Computed values

At the HSE06 level, Te on O's site in monoclinic HfO2 (P21/c) (charge -1, spin 1/2, on the O site with 3 Hf at a mean 2.08 Å, about C1 symmetry, nucleus: Te with 4 Hf at 2.58 to 2.91 Å and 4 O at 2.68 to 2.95 Å, part of the defect, 2.58 Å from the atom with the most spin) (remark: the isotropic part lacks core polarization; in a test radical the isotropic part was over 25% off the all-electron value) shows a Fermi contact hyperfine coupling of ¹²⁵Te of 85.2 MHz and an anisotropic ¹²⁵Te hyperfine constant b (A∥ = a + 2b) of 4.91 MHz.